Calculated properties

| Compound | Space group | Case | Theory | Remark | Result |
|---|---|---|---|---|---|
| In5N2P2Sb | I-4m2 | - | DFT (PBEsol) | - | heat of formation 0.09 eV/atom |
| cubic Sc₃AlN₄ | P4̄3m, No. 215 | - | PET-OMat-S (machine-learned potential) | - | mean atomic volume 13.6 Å³/atom |
| cubic RuZn₆ | Fm3̄m, No. 225 | - | r²SCAN+SOC | - | density of states within about 0.4 eV of the Fermi energy 0.338 states/eV per atom |
| orthorhombic Sn₂SSe₂Te (110) surface | Imm2, No. 44 | d_slab = 16.3 Å | MACE-MPA-0 (machine-learned potential) | - | surface energy per unit area 0.19 J/m² |
| tetragonal MoPt₃ | I4/mmm, No. 139 | Vac_Pt (q = 0) (site 2 of 2), supercell size: 36 atoms, chemical potential limit: Pt-rich | r2SCAN meta-GGA | - | defect formation energy 1.86 eV |
| orthorhombic BiSbSe₃ | Pmn2₁, No. 31 | - | HISS+SOC | - | calculated max. energy gap near EF 1.083 eV; calculated energy gap between occupied and unoccupied states 1.083 eV |
| tetragonal Mg₄In₅Ga (101) surface | P4/mmm, No. 123 | d_slab = 12.8 Å | HSE12s | doubtful: it includes the strain energy of another functional's geometry | surface energy per unit area 0.65 J/m² |
| monoclinic BiSb₃Se₄Te₂ | Cm, No. 8 | - | HSE06+D3 | - | calculated min. direct gap 1.032 eV |
| orthorhombic YbNiC₂ | Amm2, No. 38 | Vac_Yb (q = 0), 32-atom supercell | DFT (PBEsol) | 4f moments left out | density of states within about 0.4 eV of the Fermi energy 0.344 states/eV per atom; total magnetic moment per cell 0.000 μ_B; max. atomic spin moment ms 0.000 μ_B |
| orthorhombic RhPt₂ZnO₆ | Cmmm, No. 65 | - | HSE12s | doubtful: the cell isn't fully relaxed | density of states within about 0.4 eV of the Fermi energy 0.081 states/eV per atom; spin polarization near EF -51.13 %; max. atomic spin moment ms 0.136 μ_B |
| triclinic Sr₂B₂S₅ | P1, No. 1 | Vac_Sr (q = 0) (10-fold site), 36-atom cell, μi = μi(pure element) | DFT (PBEsol) | - | defect formation energy 7.05 eV |
| InAuAs2 | C2/m | (010) surface, 7.4 Å film | DFT (PBEsol) | - | work function φ 4.51 eV |
| In2SnO5 | Cmcm | (001) surface, 15.7 Å film | SG4 | - | electron affinity χ 4.89 eV |
| HfTa3C2As2 | P3m1 | - | DFT (PBEsol) | - | calculated Eg 0.00 eV |
| monoclinic HfZrTiNi₄As₃P | Pm, No. 6 | - | r2SCAN meta-GGA | - | ΔH_mix relative to HfZrTiNi₄As₄ (Pm) and HfZrTiNi₄P₄ (Pm) 4.204 meV/atom |
| monoclinic In₂Ga₆As₆BiP | Pm, No. 6 | - | r²SCAN-L | doubtful: it includes the strain energy of another functional's geometry | ΔH_mix relative to InGa₃As₃P (R3m) and InGa₃As₃Bi (R3m) 13.88 meV/atom |